Simulation summary

Compound	System	Theory	Remark	ΔE_ZPE‡ (forward, H) [eV]	ΔE_ZPE‡ (forward, D) [eV]	Zero-point energy correction to the reverse barrier for hydrogen [eV]	ΔZPE of the reverse barrier with deuterium [eV]	ZPE correction to the reaction energy (H) [eV]	Reaction ZPE change, products minus reactants, with D [eV]
O dangling bond with one Si back-bond near the SiO2/Si0.75Ge0.25(001) interface, with the Si0.75Ge0.25 strained to Si	5.3 Å into the amorphous SiO2 from interface 1, total charge +1, reaction: O-H + H on an anion → bare O + H2	r2SCAN meta-GGA	one path at one site in one model; only H's modes are counted; not checked against measurements	-0.266	-0.188	-0.037	-0.026	-0.229	-0.162
As3≡Ga• dangling bond near the Al2O3/In0.5Ga0.5As(110) interface	0.8 Å into the In0.5Ga0.5As from interface 2, the lower (110) face of In0.5Ga0.5As against Al2O3, total charge 0, reaction: Ga-H → H in one of that atom's back bonds	r2SCAN meta-GGA	one path at one site in one model; the bonds that change differ from those named; only H's modes are counted; not checked against measurements	-0.052	-0.037	-0.060	-0.043	0.008	0.006